DFT results

antiparallel HfS<sub>2</sub> bilayer undergoing an interlayer translation from the AbC AcB to the AbC BaC registry, in-plane lattice strained +2% along both axes, site letters run upward, cations lowercase and anions uppercase by LDA (remark: not checked against measurements) → γ<sub>DW</sub> (shear, Frenkel-Kontorova) 0.627 eV/nm, tensile domain-wall energy per unit length in the FK model 0.952 eV/nm, tensile domain wall width (Frenkel-Kontorova model) 7.44 nm
a parallel bilayer of MoS2 sliding from AbA BcB to AbA CaC stacking, under a vertical pressure of 8 GPa, sites lettered from the bottom, anions in capitals by r2SCAN+rVV10 (remark: not checked against measurements) → γ<sub>DW</sub> (shear, Frenkel-Kontorova) 1.777 eV/nm, tensile domain-wall energy per unit length in the FK model 2.902 eV/nm, tensile domain wall width (Frenkel-Kontorova model) 3.44 nm
an antiparallel bilayer of PtS2 sliding from AbC AcB to AbC BaC stacking, at +4% biaxial strain, sites lettered from the bottom, anions in capitals by optB86b-vdW (remark: not checked against measurements; sensitive to the choice of valence shells) → γ<sub>DW</sub> (shear, Frenkel-Kontorova) 0.987 eV/nm, tensile domain-wall energy per unit length in the FK model 1.530 eV/nm, tensile domain wall width (Frenkel-Kontorova model) 4.70 nm
parallel bilayer WS<sub>2</sub> on the sliding pathway with initial state AbA BcB and final state AbA CaC, in-plane lattice strained +1% along both axes, site letters run upward, cations lowercase and anions uppercase by optB86b-vdW (remark: not checked against measurements; sensitive to the choice of valence shells) → γ<sub>DW</sub> (shear, Frenkel-Kontorova) 0.952 eV/nm, tensile domain-wall energy per unit length in the FK model 1.516 eV/nm, tensile domain wall width (Frenkel-Kontorova model) 6.62 nm